Calculated properties

At the SCAN level, orthorhombic Ge1 Si1 Ti2 in Amm2 shows a calculated bandgap of 0.00 eV. At the r2SCAN meta-GGA level, orthorhombic S2 Se3 Zn5 in Imm2 (under uniaxial strain of +1.2% in the [010] direction) shows a lowest optical phonon frequency at Γ (imaginary shown as negative) of 57.61 cm⁻¹, an average ε∞ of 6.017 and a directionally averaged long-wavelength refractive index of 2.453. According to MS1, tetragonal Au2 Hf3 Nb2 Ta1 in I4mm has an average volume per atom of 18.6 Å3/atom. According to DFT (PBEsol), rhombohedral Ga1 In3 N5 Sc1 in R3m ((0001) biaxial strain, ε = -0.75%) has an average volume per atom of 14.2 Å3/atom. At the HSE06 hybrid DFT level, Hg2Sn2BiAs3 in C2 (remark: doubtful: it includes the strain energy of another functional's geometry) shows an energy of mixing ΔE_mix (reference states: HgSnAs2 and HgSnBi2, both in space group I-42d) of 21.14 meV per atom. According to HISS+SOC, cubic Cd1 In1 Pd1 Ru1 in F-43m has a lowest optical phonon frequency at Γ (imaginary shown as negative) of 158.0 cm⁻¹. According to r2SCAN meta-GGA, tetragonal Al1 Cu1 La1 in P4/nmm has an out-of-plane (c-axis) ρλ product of 30.21 10⁻¹⁶ Ω m². According to DFT (PBEsol), Sr3CaO4 in Cmmm (remark: doubtful) has a conduction-band effective mass of 0.53 m₀. At the HSE06 hybrid DFT level, hexagonal Ca1 F6 Li1 Sc1 in P-6 shows a calculated smallest direct gap of 8.860 eV, a mh* (harmonic average over directions) of 5.425 m₀, a polycrystalline shear modulus in the Voigt-Reuss-Hill approximation of 42.18 GPa, a polycrystalline Young's modulus (Hill) of 109.8 GPa, a stiffness matrix element C11 of 137.3 GPa and a stiffness matrix element C12 of 69.23 GPa. At the DFT (PBEsol) level, monoclinic Ge1 Li1 Na1 Se4 Zn1 in Pc shows a Debye temperature from elastic wave velocities of 186.6 K. According to DFT (PBEsol), ilmenite-type ZnGeO3 in R-3 (+2.4% biaxial strain in the (0001) plane) has a low-frequency dielectric constant of 17.3. According to PET-OMat-S (machine-learned potential), cubic Br6 Cd1 Cs2 Sn1 in Fm-3m has an enthalpy of formation of -1.38 eV per atom.